DFT results

Li1 O2 Ti1 (I4_1/amd, No. 141) by r2SCAN+rVV10 -> computed band gap 0.00 eV
Hf2ZrZnN (Cmcm) by r²SCAN -> shear modulus 98 GPa, Young's modulus 243 GPa
Nb1 O4 Ta1 (I4_1, No. 80) by MPB, on r2SCAN with the gap of HSE06 (remark: the shortest wavelength that was tried) -> shortest wavelength at which a waveguide's dispersion is anomalous 1128 nm
Ga1 In3 O6 (R3, No. 146) by HSE06 -> computed least direct gap 3.15 eV, computed band gap with spin-orbit coupling 3.07 eV
ScPdSi (Pnma) by r²SCAN -> bulk modulus 135 GPa
As4 Ge1 Mg2 Sn1 (I-4, No. 82) by r2SCAN+rVV10 -> volume 25.8 Å³ per atom
P1 Rh1 Ta1 (Pnma, No. 62) by r²SCAN -> ratio of the second-greatest to the greatest of the three principal plasma energies 0.97, share of sunlight that a flat surface absorbs 48 %, transmittance of daylight through a film 200 nm thick 0.00 %, plasmonic quality −ε1/ε2 at 555 nm 0.00, reflectance at 555 nm 51 %, contrast of the reflectance between polarisations at 555 nm 10 points
Hf3 O1 Zr1 (C2/m, No. 12) by r²SCAN -> shear modulus 77 GPa, Young's modulus 196 GPa
S5 Sc6 (C2/m, No. 12) by r²SCAN -> volume 18.7 Å³ per atom
Ga2Te3 (gallium(III) telluride) (Cc, No. 9) by r2SCAN+rVV10 -> lattice thermal conductivity along a at 300 K by the Boltzmann equation in r2SCAN 3.51 W/(m K), lattice thermal conductivity along b at 300 K by the Boltzmann equation in r2SCAN 2.59 W/(m K), lattice thermal conductivity along c at 300 K by the Boltzmann equation in r2SCAN 3.68 W/(m K), free path beyond which half of the heat is carried at 300 K by the Boltzmann equation in r2SCAN 65.6 nm, mean lattice thermal conductivity with one isotope of each element at 300 K by the Boltzmann equation in r2SCAN 3.28 W/(m K), share of the heat-carrying phonons' scattering that is by four-phonon collisions at 300 K by the Boltzmann equation in r2SCAN 11.7 % [observed: Ga2Te3 (defect zinc-blende, F-43m): thermal conductivity = 0.5 W/(m K) (polycrystal, approximate, sintered pellet with in-plane vacancies, nearly temperature independent); Ga2Te3 (zinc-blende, F-43m): thermal conductivity = 0.5 W/(m K) (polycrystal, approximate, nearly temperature independent, fully dense, with vacancy planes)]
Ge1 Li2 S4 Sr1 (I-42m, No. 121) by r²SCAN -> energy of formation -1.44 eV per atom
Ca3 In2 O6 (Pbam, No. 55) by r²SCAN -> computed Kane energy of the transition across the least direct gap 0.38 eV